Computed values

Formula	Case	Method	Remark	Result
amorphous oxide with a metal composition of In:Ga:Zn = 2:3:1	O atom (bonded to 1 In, 1 Ga and 1 Zn; 3.94 Å from the defect) at an O vacancy (charge 0; the missing O was bonded to 1 In and 2 Ga; nearest metals Ga at 1.7 Å, Ga at 1.8 Å, In at 2.6 Å, In at 3.2 Å and Zn at 3.5 Å)	r2SCAN	such values missed their lab check; a learned potential made the glass	quadrupole coupling C_Q of ¹⁷O -3.95 MHz; field-gradient asymmetry η 0.88
amorphous ternary oxide containing indium and zinc in a mole ratio of 5 to 1	O atom (bonded to 3 In; 3.70 Å from the defect) at interstitial H (charge +1; as a hydroxyl; nearest metals Zn at 2.4 Å, In at 2.7 Å, In at 2.8 Å, In at 3.0 Å and In at 3.5 Å)	r2SCAN	such values missed their lab check; a learned potential made the glass	quadrupole coupling C_Q of ¹⁷O 4.54 MHz; field-gradient asymmetry η 0.82
amorphous ternary oxide containing indium and zinc in a mole ratio of 2 to 1	O atom (bonded to 4 In; 3.96 Å from the defect) at an O vacancy (charge 0; the missing O was bonded to 3 In; nearest metals In at 1.6 Å, In at 2.0 Å, In at 2.4 Å, Zn at 3.1 Å and In at 3.5 Å)	r2SCAN	such values missed their lab check; a learned potential made the glass	quadrupole coupling C_Q of ¹⁷O -2.51 MHz; field-gradient asymmetry η 0.06
amorphous ternary oxide containing indium and gallium in a mole ratio of 1 to 2	O atom (bonded to 1 In and 2 Ga; to 3 Ga without the defect; 3.64 Å from the defect) at interstitial H (charge -1; as a hydroxyl; nearest metals Ga at 2.4 Å, In at 2.6 Å, Ga at 2.7 Å, Ga at 2.8 Å and Ga at 3.1 Å)	LAK on r2SCAN geometries	such values missed their lab check; a learned potential made the glass; metals trap two of the electrons, and in HSE06 such forms are almost never as stable as charge +1; includes a lasting rearrangement of the glass	quadrupole coupling C_Q of ¹⁷O -4.37 MHz
amorphous oxide with a metal composition of In:Ga:Zn = 3:2:1	O atom (bonded to 2 In and 1 Ga at 1.83 to 2.13 Å) (the higher in coupling of 2 such), non-defective cell, melt-quench realization 5	LAK on r2SCAN geometries	such values missed their lab check; a learned potential made the glass	quadrupole coupling C_Q of ¹⁷O 5.52 MHz
amorphous oxide with a metal composition of In:Ga:Zn = 5:1:3	O atom (bonded to 2 In, 1 Ga and 1 Zn; 2.86 Å from the defect) at interstitial H (charge -1; as a hydroxyl; nearest metals Ga at 2.3 Å, Zn at 2.4 Å, In at 2.7 Å, Zn at 2.8 Å and In at 2.9 Å)	r2SCAN	such values missed their lab check; a learned potential made the glass; it may ionize in a larger cell; metals trap two of the electrons, and in HSE06 such forms are almost never as stable as charge +1; includes a lasting rearrangement of the glass	quadrupole coupling C_Q of ¹⁷O 3.33 MHz; field-gradient asymmetry η 0.77
amorphous ternary oxide containing indium and zinc in a mole ratio of 1 to 2	O atom (bonded to 1 In and 3 Zn at 1.96 to 2.23 Å) (the lower in coupling of 2 such), non-defective cell, melt-quench realization 4	r2SCAN with semicore states	such values missed their lab check; a learned potential made the glass; the sign means little, as η is near 1	quadrupole coupling C_Q of ¹⁷O 2.23 MHz
amorphous ternary oxide containing gallium and zinc in a mole ratio of 2 to 1	O atom (bonded to 2 Ga and 1 Zn; 2.93 Å from the defect) at interstitial H (charge -1; as H on metal; nearest metals Ga at 1.5 Å, Ga at 3.3 Å, Zn at 3.3 Å, Ga at 3.3 Å and Ga at 3.4 Å)	r2SCAN	such values missed their lab check; a learned potential made the glass; usually not the lowest form at this charge; includes a lasting rearrangement of the glass	quadrupole coupling C_Q of ¹⁷O 6.20 MHz; field-gradient asymmetry η 0.41
amorphous Ga-Zn oxide (Ga:Zn = 1:1)	O atom (bonded to 2 Ga and 1 Zn; 2.89 Å from the defect) at an O vacancy holding two H (charge +2; as one H on metal and a hydroxyl; the missing O was bonded to 2 Ga and 1 Zn; nearest metals Zn at 1.7 Å, Ga at 1.8 Å, Ga at 3.0 Å, Ga at 3.1 Å and Ga at 3.6 Å)	LAK on r2SCAN geometries	such values missed their lab check; a learned potential made the glass; includes a lasting rearrangement of the glass	quadrupole coupling C_Q of ¹⁷O 5.26 MHz
amorphous Ga-Zn oxide (Ga:Zn = 5:1)	O atom (bonded to 3 Ga; 1.57 Å from the defect) at interstitial H (charge +1; as a hydroxyl; nearest metals Ga at 2.5 Å, Ga at 2.6 Å, Ga at 2.6 Å, Ga at 2.7 Å and Ga at 3.3 Å)	r2SCAN	such values missed their lab check; a learned potential made the glass; includes a lasting rearrangement of the glass	quadrupole coupling C_Q of ¹⁷O -3.04 MHz; field-gradient asymmetry η 0.77
amorphous In-Ga-Zn oxide (In:Ga:Zn = 1:3:2)	O atom (neighbours Ga at 1.78 Å (which has 4 O), Zn at 1.91 Å (5 O), Zn at 1.93 Å (3 O); 2.75 Å from the defect) at an O vacancy holding one H (charge -1; as H on metal; the missing O was bonded to 2 Ga and 1 Zn; nearest metals Ga at 1.5 Å, Ga at 1.7 Å, Zn at 2.3 Å, Ga at 3.2 Å and Ga at 3.3 Å)	LAK on r2SCAN geometries	such values missed their lab check; a learned potential made the glass; metals trap two of the electrons, and in HSE06 such forms are almost never as stable as charge +1	quadrupole coupling C_Q of ¹⁷O 3.77 MHz; field-gradient asymmetry η 0.39
amorphous oxide with a metal composition of In:Ga:Zn = 3:1:1	O atom (bonded to 2 In and 1 Ga at 1.83 to 2.19 Å), non-defective cell, melt-quench realization 5	r2SCAN with semicore states	such values missed their lab check; a learned potential made the glass	quadrupole coupling C_Q of ¹⁷O 4.87 MHz
amorphous oxide with a metal composition of In:Ga:Zn = 2:1:3	O atom (bonded to 1 In and 3 Zn; 3.44 Å from the defect) at an O vacancy (charge 0; the missing O was bonded to 3 In and 1 Zn; nearest metals In at 1.9 Å, Zn at 2.3 Å, In at 2.4 Å, In at 2.5 Å and Zn at 2.8 Å)	HSE06 on r2SCAN geometries	such values missed their lab check; a learned potential made the glass; it may ionize in a larger cell	quadrupole coupling C_Q of ¹⁷O 2.74 MHz
amorphous ternary oxide containing indium and gallium in a mole ratio of 1 to 5	O atom (bonded to 1 In and 2 Ga; 2.19 Å from the defect) at interstitial H (charge +1; as a hydroxyl; nearest metals Ga at 2.5 Å, In at 2.6 Å, Ga at 2.6 Å, In at 2.6 Å and Ga at 2.7 Å)	r2SCAN	such values missed their lab check; a learned potential made the glass	quadrupole coupling C_Q of ¹⁷O 4.90 MHz; field-gradient asymmetry η 0.72
amorphous oxide with a metal composition of In:Ga:Zn = 1:2:1	O atom (bonded to 1 In and 2 Ga; 3.45 Å from the defect) at an O vacancy holding one H (charge +1; as H on metal; the missing O was bonded to 1 In, 1 Ga and 1 Zn; nearest metals Zn at 2.0 Å, Ga at 2.0 Å, In at 2.9 Å, Ga at 3.1 Å and Ga at 3.2 Å)	LAK on r2SCAN geometries	such values missed their lab check; a learned potential made the glass	quadrupole coupling C_Q of ¹⁷O 4.76 MHz
amorphous In-Ga-Zn oxide (In:Ga:Zn = 4:1:1)	O atom (neighbours Ga at 1.92 Å (which has 5 O), Ga at 1.95 Å (3 O), In at 2.19 Å (6 O), In at 2.28 Å (6 O); 3.08 Å from the defect) at an O vacancy with one H 3.2 Å away (charge -1; as H on metal; the missing O was bonded to 2 In, 1 Ga and 1 Zn; the metals nearest to the vacant site are Ga at 1.5 Å, In at 1.9 Å, In at 2.1 Å, Ga at 3.7 Å and In at 3.8 Å)	LAK on r2SCAN geometries	such values missed their lab check; a learned potential made the glass; it may ionize in a larger cell; metals trap two of the electrons, and in HSE06 such forms are almost never as stable as charge +1; includes a lasting rearrangement of the glass	quadrupole coupling C_Q of ¹⁷O 2.45 MHz; field-gradient asymmetry η 0.77
amorphous oxide with a metal composition of In:Ga:Zn = 3:1:2	O atom (of a hydroxyl; neighbours Zn at 1.92 Å (which has 4 O), In at 2.18 Å (7 O), In at 2.57 Å (6 O); H at 0.993 Å; 0.99 Å from the defect) at an O vacancy holding two H (charge +2; as one H on metal and a hydroxyl; the missing O was bonded to 1 In and 2 Zn; nearest metals Zn at 1.9 Å, Zn at 2.0 Å, In at 2.1 Å, In at 3.3 Å and Ga at 3.4 Å)	r2SCAN	such values missed their lab check; a learned potential made the glass; the sign means little, as η is near 1	quadrupole coupling C_Q of ¹⁷O -4.93 MHz; field-gradient asymmetry η 0.92
amorphous In-Zn oxide (In:Zn = 1:1)	O atom (bonded to 4 In; 3.37 Å from the defect) at an O vacancy holding one H (charge +1; as H on metal; the missing O was bonded to 2 In and 2 Zn; nearest metals Zn at 1.9 Å, In at 2.1 Å, Zn at 2.6 Å, In at 3.0 Å and In at 3.6 Å)	HSE06 on r2SCAN geometries	such values missed their lab check; a learned potential made the glass	quadrupole coupling C_Q of ¹⁷O -2.67 MHz
amorphous ternary oxide containing indium and zinc in a mole ratio of 1 to 3	O atom (bonded to 1 In and 3 Zn; 3.51 Å from the defect) at an O vacancy holding one H (charge -1; as H on metal; the missing O was bonded to 1 In and 3 Zn; nearest metals Zn at 1.9 Å, Zn at 2.0 Å, Zn at 2.1 Å, In at 2.2 Å and Zn at 3.1 Å)	HSE06 on r2SCAN geometries	such values missed their lab check; a learned potential made the glass; it may ionize in a larger cell; metals trap two of the electrons, and in HSE06 such forms are almost never as stable as charge +1	quadrupole coupling C_Q of ¹⁷O -2.05 MHz
amorphous oxide with a metal composition of In:Ga:Zn = 1:4:1	O atom (bonded to 3 Ga; 3.05 Å from the defect) at an O vacancy holding one H (charge -1; as H on metal; the missing O was bonded to 2 Ga; nearest metals Ga at 1.9 Å, Ga at 2.3 Å, Zn at 2.6 Å, Ga at 2.9 Å and Zn at 3.0 Å)	r2SCAN	such values missed their lab check; a learned potential made the glass; metals trap two of the electrons, and in HSE06 such forms are almost never as stable as charge +1; the sign means little, as η is near 1	quadrupole coupling C_Q of ¹⁷O 3.30 MHz; field-gradient asymmetry η 0.95
In2O3 in the amorphous phase	O atom (bonded to 4 In; 2.92 Å from the defect) at interstitial H (charge -1; as H on metal; nearest metals In at 1.8 Å, In at 2.0 Å, In at 3.1 Å, In at 3.2 Å and In at 3.2 Å)	r2SCAN	such values missed their lab check; a learned potential made the glass; usually not the lowest form at this charge	quadrupole coupling C_Q of ¹⁷O 1.83 MHz; field-gradient asymmetry η 0.46
amorphous ternary oxide containing indium and gallium in a mole ratio of 1 to 1	O atom (bonded to 4 In; 2.52 Å from the defect) at an O vacancy holding one H (charge -1; as H on metal; the missing O was bonded to 4 In; nearest metals In at 2.0 Å, In at 2.1 Å, In at 2.3 Å, In at 2.4 Å and In at 3.8 Å)	r2SCAN	such values missed their lab check; a learned potential made the glass; it may ionize in a larger cell; metals trap two of the electrons, and in HSE06 such forms are almost never as stable as charge +1	quadrupole coupling C_Q of ¹⁷O -3.21 MHz; field-gradient asymmetry η 0.41
amorphous Ga2O3	O atom (bonded to 3 Ga at 1.85 to 1.96 Å), defect-free, quenched sample 5	r2SCAN with semicore states	such values missed their lab check; a learned potential made the glass	quadrupole coupling C_Q of ¹⁷O 5.05 MHz
amorphous oxide with a metal composition of In:Ga:Zn = 2:1:1	O atom (bonded to 2 In, 1 Ga and 1 Zn; 3.83 Å from the defect) at interstitial H (charge +1; as a hydroxyl; nearest metals Zn at 2.5 Å, In at 2.6 Å, Zn at 2.7 Å, Ga at 2.9 Å and Zn at 2.9 Å)	LAK on r2SCAN geometries	such values missed their lab check; a learned potential made the glass; includes a lasting rearrangement of the glass	quadrupole coupling C_Q of ¹⁷O -3.62 MHz
amorphous Ga-Zn oxide (Ga:Zn = 1:2)	O atom (bonded to 2 Ga and 1 Zn; 3.43 Å from the defect) at an O vacancy holding two H (charge +2; as one H on metal and a hydroxyl; the missing O was bonded to 4 Zn; nearest metals Zn at 1.8 Å, Zn at 1.9 Å, Zn at 2.1 Å, Zn at 2.4 Å and Zn at 3.4 Å)	HSE06 on r2SCAN geometries	such values missed their lab check; a learned potential made the glass	quadrupole coupling C_Q of ¹⁷O 4.82 MHz
amorphous oxide with a metal composition of In:Ga:Zn = 1:3:6	O atom (bonded to 1 Ga and 3 Zn; 3.83 Å from the defect) at interstitial H (charge +1; as a hydroxyl; nearest metals Zn at 2.3 Å, Zn at 2.4 Å, Zn at 2.5 Å, Ga at 2.8 Å and Zn at 2.8 Å)	r2SCAN	such values missed their lab check; a learned potential made the glass	quadrupole coupling C_Q of ¹⁷O -2.96 MHz; field-gradient asymmetry η 0.18
amorphous oxide with a metal composition of In:Ga:Zn = 5:1:6	O atom (bonded to 3 In and 1 Zn; 2.71 Å from the defect) at an O vacancy (charge +2; the missing O was bonded to 2 In and 2 Zn; nearest metals In at 2.2 Å, Zn at 2.5 Å, Zn at 2.5 Å, Zn at 2.9 Å and Zn at 3.2 Å)	HSE06 on r2SCAN geometries	such values missed their lab check; a learned potential made the glass; includes a lasting rearrangement of the glass	quadrupole coupling C_Q of ¹⁷O 2.58 MHz
amorphous In-Ga-Zn oxide (In:Ga:Zn = 4:2:3)	O atom (bonded to 2 In and 2 Zn; 3.66 Å from the defect) at an O vacancy (charge 0; the missing O was bonded to 2 In and 2 Zn; nearest metals Zn at 1.8 Å, In at 1.9 Å, Zn at 2.1 Å, In at 2.4 Å and Ga at 3.4 Å)	r2SCAN	such values missed their lab check; a learned potential made the glass	quadrupole coupling C_Q of ¹⁷O 1.61 MHz; field-gradient asymmetry η 0.30
InGaZnO4 (amorphous, quench rate = 3 K/ps)	O atom (bonded to 1 In, 1 Ga and 1 Zn; 3.43 Å from the defect) at an O vacancy (charge +2; the missing O was bonded to 1 In and 1 Ga; nearest metals In at 2.3 Å, Zn at 2.9 Å, Ga at 3.1 Å, In at 3.2 Å and In at 3.3 Å)	r2SCAN	such values missed their lab check; a learned potential made the glass; includes a lasting rearrangement of the glass	quadrupole coupling C_Q of ¹⁷O 5.75 MHz; field-gradient asymmetry η 0.22